FeGe2MnY (I-4m2) was studied in HSE06 hybrid DFT, where its magnetic moment per atom equals 1.2 Bohr magnetons per atom.